Simulation summary

DFT (r2SCAN) gives orthorhombic Ni$_{2}$Ir in Cmcm, #63 a magnetization M of 0.7 μB per atom.